DFT results

Within r²SCAN, an O atom (bonded to 2 In and 2 Ga; 2.96 Å from the defect) at an O vacancy holding two H (charge 0; as two H on metals; the missing O was bonded to 2 In and 1 Zn; nearest metals In at 2.0 Å, In at 2.4 Å, Zn at 3.2 Å, Ga at 3.3 Å and Ga at 3.6 Å) in InGaZnO4 in the amorphous phase (remark: such values missed their lab check; a learned potential made the glass) is found to have a quadrupole coupling C_Q of ¹⁷O of -1.59 MHz and a field-gradient asymmetry η of 0.86.